Formula  System  Functional  Remark  Result
bixbyite-structure Y2O3(111) fluorinated to 3.1 F per nm²  reaction Y(acac)* + F* + Hacac(g) → Y(acac)2* + HF(g) at a top Y atom (originally bonded to 3 O and 3 F), 1.94 nm² cell  ωB97M-V//r²SCAN+rVV10  not checked against measurements; a state may be metastable  ΔE_rxn for the ligand-uptake step 0.06 eV
bare Ru(0001)  Cl atom (in Cl3Hf; bonded to Hf) of the adsorbed product of the step HfCl4 → HfCl3* + Cl*, coverage 0.99 per nm²  PBEsol ΔSCF on r²SCAN+rVV10 geometries  its lab check passed, but had no case like this; the product may have lower forms  binding energy of the Cl 2p3/2 photoemission line (zero at the Fermi level, calibrated using one measured line) 198.70 eV